formula & system & functional & remark & result \\
\hline
gas-phase dissociative ionization e⁻ + MoOCl(OMe) → MoO(OMe)⁺ + Cl + 2 e⁻ & - & CCSD(T)//ωB97X-D3(BJ) & not checked against measurements; some of this molecule's thresholds have a large triples correction & thermochemical threshold energy at 0 K 11.99 eV \\
Co_W with an adjacent S vacancy in freestanding single-layer 2H-WS2 & - & r²SCAN+rVV10 & such values missed their lab check & transition level above valence band (-1/-2) 2.67 eV; transition level below conduction band (-1/-2) -0.70 eV; transition level relative to the vacuum level (-1/-2) -3.28 eV \\
the reaction Hf(NH2)Cl2* → HfCl2* + NH2* on Hf/N-terminated HfN(100) & - & optB88-vdW//rev-vdW-DF2 & the same calculation in rev-vdW-DF2 missed its lab check & activation barrier from the adsorbed reactant 0.89 eV \\
substitutional Si_Hf defect at the (100) 180° domain wall of Pca2_1 HfO2 & with the tetragonal pattern kept and the polar layers in register, charge 0, defect at (0, 0, 0) of the non-polar parent's cell, one defect per 51 Å² of wall, wall moving with oxygen staying in its cation tetrahedron & r²SCAN on r²SCAN+rVV10 geometries & not checked against measurements; depends on the cell's width & barrier for the same area of wall without the defect 0.321 eV \\
initially bare amorphous InGaZnO4 slab with 0.9 O/nm² removed and 2 Br added in place of each & 1.16 nm² cell & r²SCAN+rVV10 & one patch of a glass that a learned potential made & mean Bader charge before the modification (surface Zn bonded to 1 Br of the added atoms) 1.29 e; mean Bader charge after the modification (surface Zn bonded to 1 Br of the added atoms) 1.25 e; mean length of the intact back bonds to O before the modification (surface Zn bonded to 1 Br of the added atoms) 1.950 Å; mean length of the intact back bonds to O after the modification (surface Zn bonded to 1 Br of the added atoms) 1.954 Å \\
bare TiN(100) slab & methanethiol adsorbed, 1.16 nm² cell & transition-state theory on r²SCAN+rVV10 & not checked against measurements & Arrhenius activation energy of molecular desorption (250 °C) 0.70 eV; log10 of the prefactor of molecular desorption in s⁻¹ (250 °C) 16.1; log10 of the rate constant of molecular desorption in s⁻¹ (150 °C) 7.8; log10 of the rate constant of molecular desorption in s⁻¹ (250 °C) 9.4; log10 of the rate constant of molecular desorption in s⁻¹ (350 °C) 10.4; log10 of the rate constant of molecular desorption in s⁻¹ (450 °C) 11.2 \\
tetragonal (P42/nmc) Hf0.5Zr0.5O2 with La on 6.25% of the cation sites, Sc on 6.25% of the cation sites and compensating vacancies on 3.12% of the O sites & stress-free, one quasi-random Hf14Zr14La2Sc2O62 cell & GGA-PBEsol & the same calculation in r2SCAN+rVV10 missed its lab check; the tetragonal cell is distorted, and is tetragonal only on average & mean static permittivity (at fixed strain) 33.8; lowest principal static permittivity (at fixed strain) 24.1; middle principal static permittivity (at fixed strain) 35.3; highest principal static permittivity (at fixed strain) 42.1 \\
reaction Mo(OH)* + H* → Mo* + H2O* on Si-terminated hexagonal MoSi2(10-11) & - & harmonic transition-state theory on RPBE//rev-vdW-DF2 & the saddle is only one stage's, and another may be higher; DFT didn't follow the whole path & log10 of the forward rate constant in s⁻¹ (200 °C, per site at unit coverages) -8.1; log10 of the forward rate constant in s⁻¹ (300 °C, per site at unit coverages) -4.5; log10 of the forward rate constant in s⁻¹ (400 °C, per site at unit coverages) -2.0; log10 of the backward rate constant in s⁻¹ (300 °C, per site at unit coverages) 10.2 \\
RuAl(110) with 1.0 Cl per square nanometre adsorbed on its terrace & etch step *AlCl + *Cl → AlCl2(g) (the Al is an adatom, and takes Cl from the terrace), 1.00 nm² cell & r²SCAN+rVV10 & not checked against measurements; r2SCAN+rVV10's magnetism here may be an artefact & reaction energy (to the adsorbed products, before desorption) 0.27 eV \\
Si(100)-(2×1), with one H on each dimer atom & etch step (*Si)SiH3 + *Si-H → *Si-*Si + SiH4(g), where the two that stay were already bonded before the step (SiH4 leaving, with a neighbour's H; once the site has reacted with 2 H2), 1.18 nm² cell & HSE06-D3(BJ)//r²SCAN+rVV10 with a ωB97M-V cluster correction & not checked against measurements & reaction energy (to the adsorbed products, before desorption) 1.71 eV \\
the reaction CH2CHCHCH2* + O* → CH2CHCCH2* + OH* on Mo(110) & - & rev-vdW-DF2 & not checked against measurements & reaction energy (each species adsorbed separately) 0.56 eV \\
aqueous oxidation of the Si-Si bond of SiHF-Si on an edge of a ten-atom cage cut from silicon and capped with H, as on a (100) face (a cluster model of silicon) by peracetic acid & 3 further explicit waters, etchant at 1 mol/L, multistep oxidation & r²SCAN-D4/SMD//B3LYP-D4 & this method missed its lab check & Gibbs energy of the reactant complex relative to the separated reactants (25 °C) 23.9 kJ/mol; Gibbs energy of the intermediate relative to the separated reactants (adduct, 25 °C) 28.4 kJ/mol; Gibbs energy of the product complex relative to the separated reactants (25 °C) -465.7 kJ/mol \\